Calculated properties

According to DFT-r2SCAN, a Ga atom (bonded to 4 O; 3.56 Å from the defect) at an O vacancy (charge +2; the missing O was bonded to 4 In; nearest metals In at 2.1 Å, In at 2.2 Å, In at 2.2 Å, In at 2.2 Å and Ga at 3.4 Å) in amorphous In-Ga mixed oxide with a molar In-to-Ga ratio of 1:1 (remark: not checked against measurements; a learned potential made the glass; without the cell's charged background, about 0.2 eV higher per unit of positive charge; with the core hole its sign may differ) has an initial-state contribution to the Ga 1s binding energy shift from the average over Ga atoms in the defect-free film of 0.14 eV and a Ga 1s binding energy shift without final-state effects, relative to the same atom in the absence of the defect of 0.27 eV.
At the DFT-r2SCAN level, a Ga atom (bonded to 4 O; 3.27 Å from the defect) at interstitial H (charge -1; as H on metal; nearest metals Zn at 1.7 Å, Zn at 1.7 Å, Zn at 3.2 Å, Ga at 3.3 Å and Ga at 3.3 Å) in amorphous Ga-Zn mixed oxide with a molar Ga-to-Zn ratio of 1:1 (remark: not checked against measurements; a learned potential made the glass; usually not the lowest form at this charge; without the cell's charged background, about 0.2 eV higher per unit of positive charge; with the core hole its sign may differ) shows an initial-state contribution to the Ga 1s binding energy shift from the average over Ga atoms in the defect-free film of 0.26 eV and a Ga 1s binding energy shift without final-state effects, relative to the same atom in the absence of the defect of 0.01 eV.
At the DFT-r2SCAN level, a Ga atom (bonded to 5 O; to 4 O without the defect; 2.61 Å from the defect) at interstitial H (charge +1; as a hydroxyl; nearest metals Ga at 2.5 Å, In at 2.6 Å, Ga at 2.6 Å, In at 2.7 Å and In at 2.8 Å) in amorphous In-Ga-Zn oxide (In:Ga:Zn = 3:2:1) (remark: not checked against measurements; a learned potential made the glass; without the cell's charged background, about 0.2 eV higher per unit of positive charge; with the core hole its sign may differ) shows an initial-state contribution to the Ga 1s binding energy shift from the average over Ga atoms in the defect-free film of -0.18 eV and a Ga 1s binding energy shift without final-state effects, relative to the same atom in the absence of the defect of 0.00 eV.
According to DFT-r2SCAN, a Ga atom (bonded to 5 O; 4.00 Å from the defect) at an O vacancy (charge +2; the missing O was bonded to 2 In and 1 Ga; nearest metals In at 2.2 Å, In at 2.2 Å, Ga at 2.9 Å, In at 3.1 Å and Ga at 3.2 Å) in amorphous In-Ga mixed oxide with a molar In-to-Ga ratio of 2:1 (remark: not checked against measurements; a learned potential made the glass; without the cell's charged background, about 0.2 eV higher per unit of positive charge; with the core hole its sign may differ) has an initial-state contribution to the Ga 1s binding energy shift from the average over Ga atoms in the defect-free film of -0.01 eV and a Ga 1s binding energy shift without final-state effects, relative to the same atom in the absence of the defect of 0.34 eV.
According to DFT-r2SCAN, a Ga atom (with a share of the trapped electrons; neighbours O at 1.85, 1.94 and 1.99 Å; nearest metal Ga at 2.38 Å; 2.45 Å from the defect) at interstitial H (charge -1; as a hydroxyl; nearest metals Ga at 2.4 Å, Zn at 2.5 Å, Ga at 2.7 Å, Zn at 2.8 Å and Ga at 2.9 Å) in amorphous Ga-Zn mixed oxide with a molar Ga-to-Zn ratio of 2:1 (remark: not checked against measurements; a learned potential made the glass; metals trap two of the electrons; includes a lasting rearrangement of the glass; without the cell's charged background, about 0.2 eV higher per unit of positive charge; with the core hole its sign may differ) has an initial-state contribution to the Ga 1s binding energy shift from the average over Ga atoms in the defect-free film of 0.08 eV and a Ga 1s binding energy shift without final-state effects, relative to the same atom in the absence of the defect of 0.16 eV.
According to DFT-r2SCAN, a Ga atom (bonded to 5 O; to 4 O without the defect; 3.25 Å from the defect) at an O vacancy with one H 4.0 Å away (charge -1; as H on metal; the missing O was bonded to 2 In and 2 Zn; the metals nearest to the vacant site are In at 1.3 Å, In at 1.7 Å, In at 2.8 Å, Zn at 3.8 Å and Ga at 3.8 Å) in amorphous 3:1:2 indium-gallium-zinc oxide (remark: not checked against measurements; a learned potential made the glass; metals trap two of the electrons, and in HSE06 such forms are almost never as stable as charge +1; without the cell's charged background, about 0.2 eV higher per unit of positive charge; with the core hole its sign may differ) has an initial-state contribution to the Ga 1s binding energy shift from the average over Ga atoms in the defect-free film of -0.03 eV and a Ga 1s binding energy shift without final-state effects, relative to the same atom in the absence of the defect of -0.24 eV.
At the DFT-r2SCAN level, a Ga atom (bonded to 5 O; to 4 O without the defect; 3.99 Å from the defect) at interstitial H (charge -1; as H on metal; nearest metals Ga at 1.5 Å, Ga at 2.2 Å, Ga at 2.7 Å, Ga at 2.8 Å and Ga at 2.9 Å) in amorphous Ga2O3 (remark: not checked against measurements; a learned potential made the glass; usually not the lowest form at this charge; without the cell's charged background, about 0.2 eV higher per unit of positive charge; with the core hole its sign may differ) shows an initial-state contribution to the Ga 1s binding energy shift from the average over Ga atoms in the defect-free film of -0.09 eV and a Ga 1s binding energy shift without final-state effects, relative to the same atom in the absence of the defect of -0.45 eV.
According to DFT-r2SCAN, a Ga atom (bonded to 4 O; 3.40 Å from the defect) at interstitial H (charge -1; as a hydroxyl; nearest metals Zn at 2.4 Å, Zn at 2.4 Å, Zn at 2.7 Å, Zn at 2.9 Å and Ga at 3.3 Å) in amorphous Ga-Zn oxide (Ga:Zn = 1:2) (remark: not checked against measurements; a learned potential made the glass; metals trap two of the electrons, and in HSE06 such forms are almost never as stable as charge +1; includes a lasting rearrangement of the glass; without the cell's charged background, about 0.2 eV higher per unit of positive charge; with the core hole its sign may differ) has an initial-state contribution to the Ga 1s binding energy shift from the average over Ga atoms in the defect-free film of -0.40 eV and a Ga 1s binding energy shift without final-state effects, relative to the same atom in the absence of the defect of -0.04 eV.
According to DFT-r2SCAN, a Ga atom (bonded to 4 O; to 5 O without the defect; 2.43 Å from the defect) at an O vacancy (charge 0; the missing O was bonded to 2 Ga and 1 Zn; nearest metals Ga at 1.3 Å, Zn at 1.8 Å, Ga at 2.4 Å, Ga at 2.9 Å and Zn at 3.5 Å) in amorphous Ga-Zn oxide (Ga:Zn = 5:1) (remark: not checked against measurements; a learned potential made the glass; with the core hole its sign may differ) has an initial-state contribution to the Ga 1s binding energy shift from the average over Ga atoms in the defect-free film of 0.25 eV and a Ga 1s binding energy shift without final-state effects, relative to the same atom in the absence of the defect of 0.25 eV.
According to DFT-r2SCAN, a Ga atom (bonded to 4 O; 2.46 Å from the defect) at interstitial H (charge -1; as a hydroxyl; nearest metals Ga at 2.5 Å, Ga at 2.5 Å, Ga at 2.6 Å, Ga at 2.6 Å and Ga at 2.9 Å) in amorphous In-Ga oxide (In:Ga = 1:5) (remark: not checked against measurements; a learned potential made the glass; metals trap two of the electrons, and in HSE06 such forms are almost never as stable as charge +1; includes a lasting rearrangement of the glass; without the cell's charged background, about 0.2 eV higher per unit of positive charge; with the core hole its sign may differ) has an initial-state contribution to the Ga 1s binding energy shift from the average over Ga atoms in the defect-free film of 0.33 eV and a Ga 1s binding energy shift without final-state effects, relative to the same atom in the absence of the defect of 0.08 eV.
According to DFT-r2SCAN, a Ga atom (bonded to 4 O; 3.74 Å from the defect) at an O vacancy holding one H (charge -1; as H on metal; the missing O was bonded to 3 Ga and 1 Zn; nearest metals Ga at 1.5 Å, Ga at 1.8 Å, Zn at 2.2 Å, Ga at 2.4 Å and Zn at 3.4 Å) in amorphous In-Ga-Zn oxide (In:Ga:Zn = 1:4:1) (remark: not checked against measurements; a learned potential made the glass; it may ionize in a larger cell; metals trap two of the electrons, and in HSE06 such forms are almost never as stable as charge +1; without the cell's charged background, about 0.2 eV higher per unit of positive charge; with the core hole its sign may differ) has an initial-state contribution to the Ga 1s binding energy shift from the average over Ga atoms in the defect-free film of 0.06 eV and a Ga 1s binding energy shift without final-state effects, relative to the same atom in the absence of the defect of -0.19 eV.
According to DFT-r2SCAN, a Ga atom (bonded to 5 O; 3.60 Å from the defect) at an O vacancy (charge +2; the missing O was bonded to 2 In and 2 Ga; nearest metals Ga at 2.2 Å, In at 2.4 Å, In at 2.5 Å, Ga at 3.0 Å and Ga at 3.3 Å) in amorphous 2:3:1 indium-gallium-zinc oxide (remark: not checked against measurements; a learned potential made the glass; without the cell's charged background, about 0.2 eV higher per unit of positive charge; with the core hole its sign may differ) has an initial-state contribution to the Ga 1s binding energy shift from the average over Ga atoms in the defect-free film of 0.05 eV and a Ga 1s binding energy shift without final-state effects, relative to the same atom in the absence of the defect of 0.25 eV.
According to DFT-r2SCAN, a Ga atom (neighbours O at 1.82, 1.85 and 1.87 Å; H at 1.57 Å; nearest metal In at 3.24 Å; 1.57 Å from the defect) at interstitial H (charge -1; as H on metal; nearest metals Ga at 1.6 Å, In at 2.4 Å, In at 3.1 Å, In at 3.3 Å and Ga at 3.6 Å) in amorphous In-Ga mixed oxide with a molar In-to-Ga ratio of 3:1 (remark: not checked against measurements; a learned potential made the glass; usually not the lowest form at this charge; includes a lasting rearrangement of the glass; without the cell's charged background, about 0.2 eV higher per unit of positive charge; with the core hole its sign may differ) has an initial-state contribution to the Ga 1s binding energy shift from the average over Ga atoms in the defect-free film of 0.15 eV and a Ga 1s binding energy shift without final-state effects, relative to the same atom in the absence of the defect of 0.20 eV.
At the DFT-r2SCAN level, a Ga atom (bonded to 6 O; to 5 O without the defect; 2.68 Å from the defect) at interstitial H (charge -1; as a hydroxyl; nearest metals Zn at 2.5 Å, Ga at 2.5 Å, Zn at 2.5 Å, Ga at 2.7 Å and Zn at 3.0 Å) in amorphous 1:3:6 indium-gallium-zinc oxide (remark: not checked against measurements; a learned potential made the glass; metals trap two of the electrons, and in HSE06 such forms are almost never as stable as charge +1; includes a lasting rearrangement of the glass; without the cell's charged background, about 0.2 eV higher per unit of positive charge; with the core hole its sign may differ) shows an initial-state contribution to the Ga 1s binding energy shift from the average over Ga atoms in the defect-free film of -0.30 eV and a Ga 1s binding energy shift without final-state effects, relative to the same atom in the absence of the defect of -0.22 eV.
At the DFT-r2SCAN level, a Ga atom (with a share of the trapped electrons; neighbours O at 1.87, 1.90 and 1.94 Å; nearest metal Ga at 2.51 Å; 1.76 Å from the defect) at an O vacancy (charge 0; the missing O was bonded to 2 Ga and 1 Zn; nearest metals Ga at 1.6 Å, Ga at 1.8 Å, Zn at 2.5 Å, Zn at 3.0 Å and Zn at 3.4 Å) in amorphous Ga-Zn oxide (Ga:Zn = 1:5) (remark: not checked against measurements; a learned potential made the glass; with the core hole its sign may differ) shows an initial-state contribution to the Ga 1s binding energy shift from the average over Ga atoms in the defect-free film of 0.26 eV and a Ga 1s binding energy shift without final-state effects, relative to the same atom in the absence of the defect of 0.07 eV.
At the DFT-r2SCAN level, a Ga atom (with a share of the trapped electrons; neighbours O at 1.84, 1.93 and 1.98 Å; nearest metal Zn at 2.71 Å; 1.69 Å from the defect) at an O vacancy holding one H (charge -1; as H on metal; the missing O was bonded to 1 In, 1 Ga and 2 Zn; nearest metals Ga at 1.7 Å, Zn at 1.9 Å, In at 2.1 Å, Zn at 2.2 Å and Zn at 3.4 Å) in amorphous InGaZnO4 quenched at 270 K/ps (remark: not checked against measurements; a learned potential made the glass; metals trap two of the electrons, and in HSE06 such forms are almost never as stable as charge +1; without the cell's charged background, about 0.2 eV higher per unit of positive charge; with the core hole its sign may differ) shows an initial-state contribution to the Ga 1s binding energy shift from the average over Ga atoms in the defect-free film of 0.22 eV and a Ga 1s binding energy shift without final-state effects, relative to the same atom in the absence of the defect of -0.11 eV.
At the DFT-r2SCAN level, a Ga atom (bonded to 4 O; 3.80 Å from the defect) at an O vacancy holding one H (charge -1; as H on metal; the missing O was bonded to 1 In and 2 Zn; nearest metals Zn at 1.2 Å, In at 1.8 Å, Zn at 2.0 Å, Zn at 3.2 Å and Zn at 3.3 Å) in amorphous 2:1:3 indium-gallium-zinc oxide (remark: not checked against measurements; a learned potential made the glass; it may ionize in a larger cell; metals trap two of the electrons, and in HSE06 such forms are almost never as stable as charge +1; without the cell's charged background, about 0.2 eV higher per unit of positive charge; with the core hole its sign may differ) shows an initial-state contribution to the Ga 1s binding energy shift from the average over Ga atoms in the defect-free film of 0.11 eV and a Ga 1s binding energy shift without final-state effects, relative to the same atom in the absence of the defect of 0.11 eV.